[r²SCAN] Cd6S2Se3Te in P31m: hole mass (harmonic mean over directions) = 0.338 m_e
[r2SCAN+rVV10] InRhBr6 in C2, 2D sheet, 1-layer: hole mass (harmonic mean over directions) = 5.827 m_e
[MVS] K2MgZrSe2S2 in P2/m: hole mass (harmonic mean over directions) = 0.747 m_e
[PBEsol+U] Cs3VO2S2 in Imm2: hole mass (harmonic mean over directions) = 3.810 m_e
[r²SCAN] ZnSnPSb in Cc: hole mass (harmonic mean over directions) = 0.098 m_e
[HSE06] FeGeOSe in Pca21 (remark: not the ground state): hole mass (harmonic mean over directions) = 0.583 m_e, largest spin moment on one atom = 3.428 μB
[r²SCAN] lead orthosilicate in Pnma: hole mass (harmonic mean over directions) = 1.593 m_e
[SG4] BaV2F12 in P1 (remark: doubtful): hole mass (harmonic mean over directions) = 7.716 m_e
[rVV10] Li2UBr6 in P-31c, sheet, 2 layers (remark: not the ground state; doubtful): hole mass (harmonic mean over directions) = 5.561 m_e
[r²SCAN] ScGaAl8N10 in C2/m: hole mass (harmonic mean over directions) = 0.576 m_e, energy of mixing from GaAl4N5 and ScAl4N5 in the Immm structure = -6.242 meV/atom
[r²SCAN] Ti2Pd2AlSb in I-42d (remark: doubtful): hole mass (harmonic mean over directions) = 1.157 m_e
[r²SCAN] BeHgZn2S4 in R3m: hole mass (harmonic mean over directions) = 0.538 m_e
[r2SCAN+D3(BJ)] In5GaP6 in C2: hole mass (harmonic mean over directions) = 0.186 m_e
[r²SCAN] BeZn3HgTe5 in P1: hole mass (harmonic mean over directions) = 0.230 m_e, energy of mixing from BeZn4Te5 and BeHg4Te5 in the I-4 structure = 3.519 meV/atom
[TASK] Al3GaBP5 in Cm: hole mass (harmonic mean over directions) = 0.313 m_e
[PBEsol] BiGaO3 in R-3 (remark: doubtful: it relaxed to a cell whose proportions differ from the given one's by over 8%): hole mass (harmonic mean over directions) = 1.425 m_e, shear modulus (Hill average) = 26.90 GPa, Young's modulus (Hill average) = 66.18 GPa, elastic constant C11 = 176.6 GPa, elastic constant C12 = 69.02 GPa
[rev-vdW-DF2] Y6S3Te5Se in Cm: hole mass (harmonic mean over directions) = 0.487 m_e, energy of mixing from Y2SSe2 and Y2STe2 in the R3m structure = 11.79 meV/atom
[r²SCAN] Ir4Bi4Te3S in R3 (remark: doubtful: the gap is so narrow that the bands may be inverted): hole mass (harmonic mean over directions) = 0.265 m_e
[rVV10] Mo4S5Se2Te in Pm, 2D sheet, 2 layers thick: hole mass (harmonic mean over directions) = 1.427 m_e
[HSEsol] Na2LaSbTe4 in P2/m: hole mass (harmonic mean over directions) = 0.302 m_e, shear modulus (Hill average) = 17.52 GPa, Young's modulus (Hill average) = 44.18 GPa, Poisson's ratio (Hill average) = 0.261, longitudinal speed of sound in a polycrystal = 3.210 km/s, transverse speed of sound in a polycrystal = 1.826 km/s
[r²SCAN] Ag2TeS3 in Cc (remark: doubtful): hole mass (harmonic mean over directions) = 1.681 m_e
[rVV10] Al5GaTe6 in Cm (remark: doubtful: it relaxed to a cell whose proportions differ from the given one's by over 8%): hole mass (harmonic mean over directions) = 0.232 m_e, shear modulus (Hill average) = 14.81 GPa, Young's modulus (Hill average) = 37.36 GPa, highest zone-centre vibration of the computed cell = 420.2 cm⁻¹, energy of mixing from GaTe and AlTe in the R-3m structure = -3.825 meV/atom, Poisson's ratio (Hill average) = 0.261
[PBEsol] Be2ZnCd2SSe4 in Cm: hole mass (harmonic mean over directions) = 0.693 m_e, energy of mixing from Be2Cd3SSe4 and Be2Zn3SSe4 in the Imm2 structure = 5.587 meV/atom
[r2SCAN+D3(BJ)] Sr2ZnO2I2 in I4/mmm, 2D sheet, 1-layer: hole mass (harmonic mean over directions) = 0.493 m_e
[BEEF-vdW] tritin tetroxide in P21/c: hole mass (harmonic mean over directions) = 2.573 m_e
[r²SCAN] Zn2Cr3AlSe8 in R-3m: hole mass (harmonic mean over directions) = 0.431 m_e, largest spin moment on one atom = 3.119 μB
[HSE06+D3(BJ)] GdSI in Pmmn, 2D sheet, 2 layers thick: hole mass (harmonic mean over directions) = 0.418 m_e, largest spin moment on one atom = 7.018 μB
[rVV10] chromium selenide bromide in P3m1: hole mass (harmonic mean over directions) = 1.157 m_e, shear modulus (Hill average) = 17.48 GPa, Young's modulus (Hill average) = 44.62 GPa, elastic constant C11 = 95.83 GPa, elastic constant C12 = 25.58 GPa, elastic constant C13 = 14.84 GPa
[r2SCAN+D4] InGa3TeSe3 in Cm, sheet, 2 layers: hole mass (harmonic mean over directions) = 0.255 m_e
[HSE06+D3(BJ)] CdVO3 in P-1 (remark: doubtful): hole mass (harmonic mean over directions) = 0.419 m_e
[PBEsol] Ag4Zn4Al3GaTe12 in P1 (remark: doubtful): hole mass (harmonic mean over directions) = 0.595 m_e
[MS1] Bi6O8ICl in I4/mmm (remark: doubtful: the result may owe much to the strain of another method's geometry): hole mass (harmonic mean over directions) = 2.256 m_e